Calculated properties

According to DD-PBE0 on HSE06 geometries, a pair made of an yttrium substitutional on hafnium and a niobium substitutional on hafnium in monoclinic HfO₂ (P2₁/c) (charge +1, spin 1/2, about C1 symmetry, nucleus: Hf with 7 O at 2.06 to 2.18 Å, 2.16 Å from the atom with the most spin) has a net spin on the atom (in its Voronoi cell) of -0.014 electrons.